When AgNCO in R3m is calculated with r2SCAN, the density is 4.178 g/cm³, the mean distance to the nearest neighbour is 1.491 Å, the lattice constant a is 3.661 Å, the lattice constant c is 15.39 Å and the mean distance from the Ag site to its 6 nearest neighbours is 2.529 Å. When CsClF<sub>6</sub> in R-3 is calculated with PBEsol, the median energy of the optical transitions is 6.755 eV. When WV3C2N2 in P-6m2 is calculated with LDA (remark: doubtful: it includes the strain energy of another functional's geometry), the formation energy is -0.71 eV per atom. We ran BEEF-vdW on SrMoS<sub>3</sub> in Pm-3m (4.5 GPa) and found that its computed band gap is 0.00 eV. We ran PBEsol on ordered Y<sub>3</sub>Ru<sub>2</sub>Zn<sub>0.5</sub>Cd<sub>0.5</sub> in P4/mmm and found that its computed band gap is 0.00 eV. We ran r2SCAN on CuAu-type CuInS<sub>2</sub> ((001)-plane biaxial strain: -0.8%) and found that its computed smallest direct gap is 0.369 eV. In the lab, unstrained CuInS2 (chalcopyrite, I-42d) shows a band gap of 1.5 eV. We ran PET-OMat-S (machine-learned potential) on ZrRhPdAg in Pmmm and found that its volume is 16.6 Å³ per atom. When ordered MoS<sub>0.5</sub>Se<sub>1.5</sub> in P3m1 (+3% biaxial (0001) strain at constant perpendicular cell length) is calculated with r2SCAN+D3(BJ) (remark: without LO-TO splitting), the highest zone-center phonon is 424 cm⁻¹. We ran MS-B86bl on BaRuSbO<sub>6</sub> in P312 and found that its largest spin moment on one atom is 1.986 μB and its median energy of the optical transitions is 6.075 eV. When RuCu<sub>5</sub>Pd<sub>3</sub> in Imm2 is calculated with WC, the density of states within about 0.2 eV of the Fermi level is 0.932 states/eV per atom, the spin polarisation near the Fermi level is -23.83 % and the largest spin moment on one atom is 0.826 μB. When Zr2Si3C2Ge3 in R3m is calculated with PET-MAD-S 1.6 (machine-learned potential), the volume is 18.2 Å³ per atom. When Lu2ScO2 in I4/mmm is calculated with HSEsol, the volume is 21.4 Å³ per atom. When CS14 in R-3m is calculated with HSE06+D3, the electron effective mass is 0.67 electron masses. We ran PBEsol on ZrGa in Cmcm (lattice fixed to that of ZrSi) and found that its density of states within about 0.2 eV of the Fermi level is 0.602 states/eV per atom and its mean Fermi velocity is 4.144 10⁵ m/s. We ran HSE06 on Sr2Sc2O5 in P4/mmm (-2% uniaxial strain along [100]) and found that its computed smallest direct gap is 3.535 eV, its energy relative to the unstrained cell is 0.208 meV/atom and its uniaxial stress, positive in tension is -0.256 GPa. When Cu<sub>2</sub>Au<sub>2</sub>Sn in P3m1 is calculated with PET-MAD-S 1.6 (machine-learned potential), the volume is 17.4 Å³ per atom.